First-principles data

DFT-LDA run on Li3NbS3Se (R3m) (remark: doubtful) finished: directionally averaged hole effective mass (harmonic mean) = 1.787 m₀